{"compound": "GaN(10-10) with NH2 singly capping each uppermost Ga and H singly capping each uppermost N, at an adsorbed HF loading of 1.0 per nm²", "system": "reaction HF(g) → HF(surface, split or whole), in-plane supercell area: 0.99 nm2", "method": "rev-vdW-DF2//r2SCAN+rVV10", "remark": "not checked against measurements", "avg. reaction energy, zero to current coverage [eV]": -1.27}
{"compound": "diamond(100)-(2×1), with one H on each dimer atom, after replacing 7.9 H per nm² by Cl", "system": "reaction H(surface) + 1/2 Cl2(g) → Cl(surface) + 1/2 H2(g), 1.01 nm² cell", "method": "RPBE//r2SCAN+rVV10", "remark": "r2SCAN+rVV10 missed its lab check on metals", "avg. reaction energy, zero to current coverage [eV]": 0.25}
{"compound": "Si(100)-(2×1), with one Br on each dimer atom, after replacing 6.8 Br per nm² by F", "system": "reaction Br(surface) + HF(g) → F(surface) + HBr(g), 1.18 nm² cell", "method": "RPA@PBEsol//r2SCAN+rVV10", "remark": "r2SCAN+rVV10 missed its lab check on metals", "avg. reaction energy, zero to current coverage [eV]": -0.07}
{"compound": "I-covered InP(110) at a coverage of 8.2 I atoms/nm², starting from the clean surface", "system": "reaction HI(g) → I(surface) + 1/2 H2(g), in-plane supercell area: 1.47 nm2", "method": "rev-vdW-DF2//r2SCAN+rVV10", "remark": "r2SCAN+rVV10 missed its lab check on metals; a rebuilt layer, which a real surface needn't reach", "avg. reaction energy, zero to current coverage [eV]": -1.09}
{"compound": "4H-SiC(0001), with one H on each top Si atom, after replacing 6.1 H per nm² by I", "system": "reaction H(surface) + 1/2 I2(g) → I(surface) + 1/2 H2(g), 0.98 nm² cell", "method": "RPBE//r2SCAN+rVV10", "remark": "r2SCAN+rVV10 missed its lab check on metals; on the hexagonally stacked one of this polytype's two terraces", "avg. reaction energy, zero to current coverage [eV]": 0.05}
{"compound": "initially clean α-Al2O3(1-102) slab in which 1.6 oxygen atoms per nm² have each been exchanged for 2 F", "system": "reaction O(surface) + F2(g) → 2 F(surface) + 1/2 O2(g), in-plane supercell area: 1.22 nm2", "method": "rev-vdW-DF2//r2SCAN+rVV10", "remark": "not checked against measurements; a rebuilt layer, which a real surface needn't reach", "avg. reaction energy, zero to current coverage [eV]": -4.99}
{"compound": "initially bare cubic TaN(100), after adsorbing 1.3 H per nm²", "system": "reaction H(g) → H(surface), 0.77 nm² cell", "method": "RPBE//r2SCAN+rVV10", "remark": "not checked against measurements; the starting surface has a lower form", "avg. reaction energy, zero to current coverage [eV]": -2.54}
{"compound": "initially bare GaAs(110), after adsorbing 3.0 Br per nm²", "system": "reaction HBr(g) → Br(surface) + 1/2 H2(g), 1.35 nm² cell", "method": "r2SCAN+rVV10", "remark": "this method missed its lab check on metals; a rebuilt layer, which a real surface needn't reach", "avg. reaction energy, zero to current coverage [eV]": -1.22}
{"compound": "AlN(0001), with three F for every four top Al atoms, after replacing 6.0 N per nm² by 3 F each", "system": "reaction N(surface) + 3/2 F2(g) → 3 F(surface) + 1/2 N2(g), in-plane supercell area: 1.00 nm2", "method": "RPBE//r2SCAN+rVV10", "remark": "not checked against measurements; a rebuilt layer, which a real surface needn't reach; the polar slab has an unscreened field", "avg. reaction energy, zero to current coverage [eV]": -10.50}
{"compound": "initially bare Rh(111), after adsorbing 1.3 S per nm²", "system": "reaction S(g) → S(surface), 0.75 nm² cell", "method": "rev-vdW-DF2//r2SCAN+rVV10", "remark": "r2SCAN+rVV10 missed its lab check; r2SCAN+rVV10's magnetism here may be an artefact", "avg. reaction energy, zero to current coverage [eV]": -5.62}
{"compound": "initially clean Cu(100) after adsorption of 7.9 F atoms per nm²", "system": "reaction 1/2 F2(g) → F(surface), in-plane supercell area: 1.01 nm2", "method": "RPBE//r2SCAN+rVV10", "remark": "r2SCAN+rVV10 missed its lab check", "avg. reaction energy, zero to current coverage [eV]": -2.57, "ΔE_r averaged over the coverage interval starting at 3.9 nm⁻² and ending at this coverage [eV]": -2.49}
{"compound": "Ge(111), with one Cl on each top Ge atom, after adsorbing 1.6 O per nm²", "system": "reaction 1/2 O2(g) → O(surface), 1.25 nm² cell", "method": "r2SCAN+rVV10", "remark": "this method missed its lab check on metals; a rebuilt layer, which a real surface needn't reach", "avg. reaction energy, zero to current coverage [eV]": -1.89, "ΔE_r averaged over the coverage interval starting at 0.8 nm⁻² and ending at this coverage [eV]": -2.20}